Simulation summary

According to optB88-vdW, the Cd3SSe2(10-10) surface (P-3m1) (6.8 Å thick) has an electron affinity of 4.01 eV.
According to RPBE+D3, the wurtzite CdTe(10-10) surface (11.9 Å thick) has an electron affinity of 3.78 eV. Experiment gives CdTe (zinc blende, F-43m) an electron affinity of 4.28 eV (300 K).
At the HSE06@PBE level, an atomically thin sheet of Sn2S3Se (Cm) (2L) (remark: doubtful) shows an electron affinity of 5.23 eV.
At the HSE06@PBE level, the scheelite-type AgReO4(0 0 1) surface (11.3 Å thick) shows an electron affinity of 4.70 eV.
At the LDA level, the (110) surface of CsKO (F-43m) (9.3 Å film) shows an electron affinity of 1.39 eV.
At the PBE level, the Ba2HfO4(0 0 1) surface (I4/mmm) (20.4 Å thick) shows an electron affinity of 0.93 eV.
At the HSE06@PBE level, a thin (001)-oriented layer of ZrSiO4 (thickness ≈ 13 Å, Se substituted for the outermost O) shows an electron affinity of 3.65 eV.
At the PBE level, the In3Ga2Sb5(1 0 0) surface (C2) (10.1 Å thick) shows an electron affinity of 4.01 eV.
At the r2SCAN level, the Sn4PbS3Te2(11-20) surface (R3m) (6.5 Å thick) shows an electron affinity of 3.88 eV.
At the HSE06@PBE level, the ferroelectric orthorhombic ZrO2(1 0 0) surface (5.3 Å thick) shows an electron affinity of 2.89 eV. When ZrO2 (phase not stated) is measured, the electron affinity is 2.4 eV.
At the HSE06 level, the AgAlSSe(0 1 0) surface (Cc) (8.2 Å thick) shows an electron affinity of 3.59 eV.
At the PBE+D3 level, the quartz-type GeO2(0001) surface (5.7 Å thick) shows an electron affinity of 6.17 eV.
At the PBE+D3(BJ) level, an atomically thin sheet of AgP2BiSe6 (R-3) (2L) shows an electron affinity of 4.06 eV.
According to PBE, an atomically thin sheet of GeBiSbTe4 (remark: doubtful) has an electron affinity of 4.60 eV.
According to MS2, the HfSnO4(1 0 0) surface (Cmmm) (10.2 Å thick) has an electron affinity of 5.96 eV.
According to PBE, an atomically thin sheet of AlN (P-6m2) (thickness 1 layer) has an electron affinity of 2.42 eV. Measurements on AlN (P63mc) find an electron affinity of 1.9 eV.
At the LDA level, the GaPN2O(0 1 0) surface (Cm) (17.6 Å thick) shows an electron affinity of 4.68 eV.
At the HSE06 level, a neutral Br vacancy in a sheet of TiPBr (36-atom cell) (remark: doubtful: the step to a band edge, which was taken from another method's bands, may not hold here) shows an electron affinity of 3.84 eV.
According to PBEsol+D3(BJ), a sheet of In4Te2SeS (Pm) (2 layers) (remark: doubtful) has an electron affinity of 4.38 eV.
At the PBEsol level, the In4GaAs4Sb(11-20) surface (R3m) (8.6 Å thick) shows an electron affinity of 4.01 eV.
At the PBE level, the Mg2CdZnO4(1 1 0) surface (P4mm) (4.4 Å thick) shows an electron affinity of 3.25 eV.
According to LAK, the Y2Si3N4O3 melilite(1 0 0) surface (3.8 Å thick) has an electron affinity of 2.27 eV.
According to PBE, a thin (100)-oriented layer of Ga2O3 (thickness ≈ 12 Å, In substituted for the outermost Ga) has an electron affinity of 4.71 eV.
At the PBE+D3(BJ) level, the orthorhombic LiGaS2(1 0 0) surface (9.8 Å thick) shows an electron affinity of 3.64 eV.